DFT-r2SCAN gives the 96 O atoms in amorphous indium gallium zinc oxide with an atomic ratio of In:Ga:Zn = 3:1:2 (quenched sample no. 2, free of defects) (remark: not checked against measurements; a learned potential made the glass) an initial-state O 1s BE shift vs. the overall O mean, averaged over the 15 atoms with 3 In and 1 Zn nearest neighbors of 0.05 eV, a mean O 1s core-level binding-energy shift in the initial-state approximation for the 5 sites bonded to 4 In, with respect to the mean of all O sites of 0.05 eV, an avg. O 1s ΔBE vs. overall mean (initial state, 3 sites bonded to 1 In + 2 Ga + 1 Zn) of 0.22 eV, an avg. O 1s ΔBE vs. overall mean (initial state, 5 sites bonded to 1 In + 1 Ga + 1 Zn) of -0.27 eV, an avg. O 1s ΔBE vs. overall mean (initial state, 7 sites bonded to 1 In + 1 Ga + 2 Zn) of 0.16 eV and an initial-state O 1s BE shift vs. the overall O mean, averaged over the 4 atoms with 1 In and 3 Zn nearest neighbors of 0.12 eV.
DFT-r2SCAN predicts that the 13 non-hydroxyl O atoms (those within 4 Å of the defect) at interstitial H (charge +1; as a hydroxyl; nearest metals Zn at 2.4 Å, Zn at 2.5 Å, Zn at 2.7 Å, Ga at 2.9 Å and In at 2.9 Å) in amorphous indium gallium zinc oxide with an atomic ratio of In:Ga:Zn = 1:3:6 (remark: not checked against measurements; a learned potential made the glass; without the cell's charged background, about 0.2 eV higher per unit of positive charge) has a mean initial-state O 1s core-level shift (CLS) in binding energy vs. the same atoms without the defect of 0.14 eV.
DFT-r2SCAN predicts that the 10 non-hydroxyl O atoms (those within 4 Å of the defect) at interstitial H (charge -1; as a hydroxyl; nearest metals In at 2.5 Å, Zn at 2.7 Å, Zn at 2.7 Å, Zn at 2.7 Å and Zn at 2.7 Å) in amorphous indium gallium zinc oxide with an atomic ratio of In:Ga:Zn = 1:1:4 (remark: not checked against measurements; a learned potential made the glass; metals trap two of the electrons, and in HSE06 such forms are almost never as stable as charge +1; includes a lasting rearrangement of the glass; without the cell's charged background, about 0.2 eV higher per unit of positive charge) has a mean initial-state O 1s core-level shift (CLS) in binding energy vs. the same atoms without the defect of -0.21 eV.
DFT-r2SCAN predicts that the 12 O atoms (those within 4 Å of the defect) at an O vacancy (charge 0; the missing O was bonded to 2 In and 2 Zn; nearest metals Zn at 1.7 Å, In at 1.8 Å, In at 2.0 Å, Zn at 2.4 Å and Zn at 3.1 Å) in amorphous indium gallium zinc oxide with an atomic ratio of In:Ga:Zn = 5:1:6 (remark: not checked against measurements; a learned potential made the glass) has a mean initial-state O 1s core-level shift (CLS) in binding energy vs. the same atoms without the defect of -0.01 eV.
DFT-r2SCAN gives the 11 O atoms (those within 4 Å of the defect) at an O vacancy (charge +2; the missing O was bonded to 3 In; nearest metals In at 2.3 Å, In at 2.4 Å, In at 3.0 Å, Ga at 3.5 Å and In at 3.6 Å) in low-density non-crystalline InGaZnO4 (mass density 5.53 g/cm³) (remark: not checked against measurements; a learned potential made the glass; includes a lasting rearrangement of the glass; without the cell's charged background, about 0.2 eV higher per unit of positive charge) a mean initial-state O 1s core-level shift (CLS) in binding energy vs. the same atoms without the defect of 0.24 eV.
PBEsol on HSE06 geometries predicts that the model's 17 O atoms bonded to one Si and one Sn in the amorphous SiO2 in a stack of amorphous SiO2 on rutile SnO2(101) (remark: atoms' shifts narrowly missed their lab check; one small model of the interface; includes this model's interface dipole) has a mean initial-state O 1s binding-energy shift (relative to the mean line inside the rutile SnO2) of -0.75 eV, a lowest initial-state O 1s binding-energy shift (relative to the mean line inside the rutile SnO2) of -1.25 eV and a highest initial-state O 1s binding-energy shift (relative to the mean line inside the rutile SnO2) of 0.22 eV.
DFT-r2SCAN predicts that the 10 non-hydroxyl O atoms (those within 4 Å of the defect) at interstitial H (charge +1; as a hydroxyl; nearest metals In at 2.5 Å, In at 2.6 Å, In at 2.7 Å, In at 2.9 Å and In at 3.1 Å) in amorphous indium gallium zinc oxide with an atomic ratio of In:Ga:Zn = 10:1:1 (remark: not checked against measurements; a learned potential made the glass; includes a lasting rearrangement of the glass; without the cell's charged background, about 0.2 eV higher per unit of positive charge) has a mean initial-state O 1s core-level shift (CLS) in binding energy vs. the same atoms without the defect of 0.03 eV.
DFT-r2SCAN predicts that the 13 non-hydroxyl O atoms (those within 4 Å of the defect) at interstitial H (charge +1; as a hydroxyl; nearest metals Ga at 2.4 Å, Ga at 2.6 Å, Ga at 2.6 Å, Ga at 3.1 Å and Ga at 3.4 Å) in non-crystalline Ga2O3 (remark: not checked against measurements; a learned potential made the glass; includes a lasting rearrangement of the glass; without the cell's charged background, about 0.2 eV higher per unit of positive charge) has a mean initial-state O 1s core-level shift (CLS) in binding energy vs. the same atoms without the defect of 0.09 eV.